DFT results

## gaseous SiCpF⁻, doublet, rearranged, anion of: (cyclopentadienyl)fluorosilicon
ωB97X-D3(BJ) results
remark: the ion is at best metastable
minimum Si-C distance: 2.097 angstrom
Si–F separation: 1.697 angstrom

## gaseous Si(CH2tBu)F3⁺, doublet, in loosely held pieces, cation of: trifluoro(neopentyl)silane
ωB97X-D3(BJ) results
minimum Si-C distance: 1.800 angstrom
minimum Si-F distance: 1.588 angstrom

## gaseous SiMe3(O2CH)⁻, doublet, anion of: (formato)trimethylsilane
ωB97X-D3(BJ) results
remark: the ion is at best metastable
smallest silicon–carbon internuclear separation (central atom to ligand): 1.899 angstrom
longest centre–ligand distance r_max(Si–C): 1.940 angstrom
smallest silicon–oxygen internuclear separation (central atom to ligand): 1.733 angstrom
longest centre–ligand distance r_max(Si–O): 1.981 angstrom
smallest C–Si–C valence angle: 99 °
θ_max(C–Si–C): 113 °

## gaseous SiMe3Br⁻, doublet, in loosely held pieces, anion of: bromotrimethylsilane
ωB97X-D3(BJ) results
remark: the ion is at best metastable
minimum Si-C distance: 1.876 angstrom
Si–Br separation: 4.027 angstrom

## gaseous Si(iPr)3⁻, singlet, anion of: triisopropylsilicon
ωB97X-D3(BJ) results
smallest silicon–carbon internuclear separation (central atom to ligand): 1.974 angstrom
longest centre–ligand distance r_max(Si–C): 1.985 angstrom
smallest C–Si–C valence angle: 100 °
θ_max(C–Si–C): 102 °

## gaseous SiEt2⁺, doublet, cation of: diethylsilicon
ωB97X-D3(BJ) results
smallest silicon–carbon internuclear separation (central atom to ligand): 1.820 angstrom
longest centre–ligand distance r_max(Si–C): 1.855 angstrom
C–Si–C interatomic angle: 121 °

## gaseous Si(allyl)F3
PBE0-D3(BJ) results
closest Si-C separation between the central atom and its ligands: 1.841 angstrom
maximum centre–ligand Si–C bond distance: 3.729 angstrom
r(Si-F) between the central atom and the ligand: 1.579 angstrom
q_IAO of the central Si: 1.94 e
QTAIM charge on the central Si: 3.21 e

## SiC [#186], 4H polytype, in shear on (10-10) along [-12-10], other stresses relaxed
r²SCAN results
shortest Si–C bond length at peak stress among bonds present in the unstrained crystal: 1.82 angstrom
longest Si-C distance at maximum stress among pairs that are neighbours in the undeformed lattice: 1.99 angstrom

## gaseous SiMe2(iPr), name: isopropyldimethylsilicon
ωB97X-D3(BJ) results
smallest silicon–carbon internuclear separation (central atom to ligand): 1.882 angstrom
longest centre–ligand distance r_max(Si–C): 1.896 angstrom
smallest C–Si–C valence angle: 110 °
θ_max(C–Si–C): 111 °

## gaseous Si(allyl)H3⁺, doublet, cation of: (allyl)silane
ωB97X-D3(BJ) results
smallest silicon–carbon internuclear separation (central atom to ligand): 2.048 angstrom
longest centre–ligand distance r_max(Si–C): 3.424 angstrom
centre-to-ligand Si–H distance: 1.473 angstrom
smallest H–Si–H valence angle: 114 °
θ_max(H–Si–H): 115 °
smallest H-Si-allyl angle: 85 degrees

## gaseous SiMe4⁺, doublet, cation of: tetramethylsilane
ωB97X-D3(BJ) results
smallest silicon–carbon internuclear separation (central atom to ligand): 1.837 angstrom
longest centre–ligand distance r_max(Si–C): 2.253 angstrom
smallest C–Si–C valence angle: 99 °
θ_max(C–Si–C): 118 °

## gaseous SiMe2Cl2⁺, doublet, cation of: dichlorodimethylsilane
ωB97X-D3(BJ) results
smallest silicon–carbon internuclear separation (central atom to ligand): 1.834 angstrom
longest centre–ligand distance r_max(Si–C): 2.194 angstrom
centre-to-ligand Si–Cl distance: 1.985 angstrom
C–Si–C interatomic angle: 101 °
smallest angle between Si–C and Si–Cl bonds at the same Si atom: 100 °
θ_max(C–Si–Cl): 118 °